Computed values

Si: silicon with 1 O and 3 H added, in charge state −1, structure a112f6
functional: PBEsol
energy relative to the initial configuration: -0.50 eV